CsBiSe2 [R3m] was studied in r2SCAN shifted to the HSE06 gap with spin–orbit coupling, where its computed absorption onset energy minus bandgap equals 0.38 eV, its E$_{onset}$ (direct absorption, α = 10/μm) equals 1.85 eV, its optical absorption coefficient for vertical transitions at a wavelength of 589 nm equals 18 per μm and its theoretical maximum power conversion efficiency of a 0.5 μm thick solar cell from direct absorption equals 21.8 %.

Within r2SCAN+rVV10 shifted to the HSE06 gap, BaCeS$_{3}$ [Pnma] is found to have a computed absorption onset energy minus bandgap of 0.09 eV, an E$_{onset}$ (direct absorption, α = 10/μm) of 2.31 eV, an optical absorption coefficient for vertical transitions at a wavelength of 589 nm of 0.00 per μm and a theoretical maximum power conversion efficiency of a 0.5 μm thick solar cell from direct absorption of 16.9 %.